- Pd3C [R-3c]: HSE calculated band gap 0.00 eV
- NbPt3, (100) film, about 9 Å thick, with Pd for the outermost Pt: WC E_vac − E_F 4.68 eV
- Pb2SrTe3 [P-3m1], (11-20) surface, slab thickness = 11.5 Å: LAK EA 3.36 eV
- ZrNiCuAl [F-43m]: r²SCAN calculated band gap 0.00 eV
- ordered Sr0.5Ca0.5Sn3 [R-3m]: PET-MAD-S 1.6 (machine-learned potential) atomic volume 28.5 Å^3/atom
- Ni8V [I4/mmm]: GGA-PBEsol (remark: without LO-TO splitting) ω_max(Γ) 289 cm^-1
- Cu2CdSnS2Se2 [Fmm2], Bi substituting for Se, 1 in 8: PET-OMat-S (machine-learned potential) substitution energy 1.71 eV
- InAlZn2La2 [Cm]: GGA-PBEsol atomic volume 23.3 Å^3/atom
- YLuCu4O8 [I-4]: r²SCAN calculated band gap 0.00 eV
- Hg4Cd3STe6 [P1], In dopant on a Hg site (site 2 of 4), 1 in every 8 substituted: DFT-LDA (remark: doubtful: it includes the strain energy of another functional's geometry) substitution energy 0.17 eV
- post-perovskite MgGeO3 [Cmcm], Cu dopant on a Ge site, 1 in every 6 substituted: PBEsol+DMFT maximum long-time d-shell magnetic moment in the paramagnetic phase 0.312 μB, maximum equal-time d-shell moment 0.962 μB
- RhFrF6 [R-3]: GGA-PBEsol (remark: without LO-TO splitting) ω_max(Γ) 631 cm^-1
- MgCd4ZnTe6 [P3m1], Sb substituting for Te (site 5 of 6), 16.7% Sb: HSE03 calculated largest gap near E_F 0.460 eV, calculated electronic gap between occupied and empty levels 0.000 eV
- Pt5Mo3 [Cmmm]: EAM (force field) atomic volume 15.5 Å^3/atom
- CuTiHf [P4/mmm], (110) surface, slab thickness = 8.6 Å: HISS DOS within ~0.2 eV of E_F 0.664 states/eV per atom
- PdAu3In [C2/c], Cd substituting for In, 1 in 6: GGA-PBEsol substitution energy 0.21 eV